Computed values

Q: What does HISS give for W on Hf's site next to a vacancy of O in monoclinic HfO2 [P21/c] (on the O site with 3 Hf neighbours at a mean 2.08 Å, net spin 3 μB at charge -1 and 2 μB at charge -2) (remark: the spin is unsure; such values missed their lab check)?
A: The vertical absorption energy for exciting an electron from the defect at charge -2 to the conduction band is 1.96 eV.

Task: estimate the DD-r2SCAN result for selenium at the oxygen position in monoclinic zirconium dioxide (O site surrounded by 4 Zr atoms averaging 2.21 Å away, m$_{tot}$(q = +6) = 0 μB, m$_{tot}$(q = +5) = 1 μB, q = +6 not in its ground-state configuration) (remark: it has rearranged away from the named sites; one charge is never the lowest (negative U); an unsure charge correction; the host also self-traps holes; such values missed their lab check).
Answer: E$_{opt}$ (vertical), hole photoionization to the valence band from charge +6 4.36 eV

Task: estimate the r2SCAN result for Hg on In's site in bixbyite In2O3 [Ia-3] (on the In site with 6 O neighbours at a mean 2.19 Å, net spin 1 μB at charge 0 and 0 μB at charge -1) (remark: such energies were too low in their lab check).
Answer: vertical absorption energy for exciting an electron from the defect at charge -1 to the conduction band 1.21 eV